Relaxed structures from a DFT study of the reaction Si2H6* → SiH3SiH2* + H* on Si-terminated tetragonal MoSi2(112) precovered with 8.1 Cl per nm²

They can include metastable forms and reference structures, such as a clean host or a free molecule. Learned potentials proposed many of the starting structures, and made any amorphous part.

A slab (Cl10Mo24Si60), relaxed in rev-vdW-DF2 with the first 48 atoms held:
94
Lattice="12.8556 0 0 -3.222 9.6417 0 0 0 27.5" pbc="T T F"
Si 3.178 3.18 6
Si 9.606 3.18 6
Si -0.039 6.394 6
Si 6.389 6.394 6
Si 3.172 9.608 6
Si 9.6 9.608 6
Si 5.609 2.397 6.673
Si 12.036 2.397 6.673
Si 2.392 5.611 6.673
Si 8.82 5.611 6.673
Si -0.825 8.825 6.673
Si 5.603 8.825 6.673
Mo 1.581 1.583 7.321
Mo 8.009 1.583 7.321
Mo 4.793 4.797 7.321
Mo 11.22 4.797 7.321
Mo 1.576 8.011 7.321
Mo 8.004 8.011 7.321
Si 3.982 0.769 7.968
Si 10.41 0.769 7.968
Si 0.765 3.983 7.968
Si 7.193 3.983 7.968
Si 3.977 7.197 7.968
Si 10.404 7.197 7.968
Si 3.196 3.199 8.641
Si 9.624 3.199 8.641
Si -0.02 6.413 8.641
Si 6.407 6.413 8.641
Si 3.191 9.627 8.641
Si 9.619 9.627 8.641
Mo 5.597 2.385 9.289
Mo 12.024 2.385 9.289
Mo 2.38 5.599 9.289
Mo 8.808 5.599 9.289
Mo -0.836 8.813 9.289
Mo 5.591 8.813 9.289
Si 1.57 1.571 9.937
Si 7.997 1.571 9.937
Si 4.781 4.785 9.937
Si 11.209 4.785 9.937
Si 1.564 7.999 9.937
Si 7.992 7.999 9.937
Si 4 0.787 10.609
Si 10.428 0.787 10.609
Si 0.784 4.001 10.609
Si 7.212 4.001 10.609
Si 3.995 7.215 10.609
Si 10.423 7.215 10.609
Mo 3.179 3.183 11.226
Mo -0.023 6.408 11.249
Mo 6.399 6.401 11.248
Mo 3.186 9.616 11.223
Mo 9.615 9.619 11.245
Mo 9.62 3.19 11.271
Si 11.979 2.442 11.864
Si 2.411 5.61 11.855
Si 8.784 5.623 11.9
Si -0.845 8.826 11.897
Si 5.612 8.812 11.871
Si 5.611 2.384 11.987
Si 1.742 1.549 12.558
Si 8.007 8.052 12.599
Si 8.014 1.56 12.713
Si -1.608 4.834 12.739
Si 4.82 4.82 12.741
Si 1.583 7.983 12.738
Mo 0.82 4.013 13.126
Mo 3.999 7.226 13.133
Mo 10.411 7.256 13.143
Mo 10.451 0.746 13.175
Mo 4.036 0.766 13.188
Mo 7.224 4.018 13.19
Si 3.224 3.2 13.805
Si 9.516 3.458 13.788
Si -0.033 6.343 13.822
Si 3.216 9.571 13.786
Si -0.09 1.844 14.05
Si 6.206 6.252 14.325
Si 5.679 8.775 14.449
Si 9.288 9.162 14.435
Si 2.453 5.641 14.469
Si 8.715 5.867 14.508
Si -0.614 8.705 14.506
Cl 10.189 2.176 15.372
Cl 6.54 2.914 15.411
Si 4.785 1.484 15.452
Cl 5.616 5.807 16.306
Cl 9.082 5.488 16.535
Cl 2.164 5.734 16.529
Cl 5.551 9.083 16.499
Cl 8.904 9.058 16.491
Cl -0.678 8.461 16.574
Cl 5.624 0.151 16.827
Cl 3.498 2.54 16.753
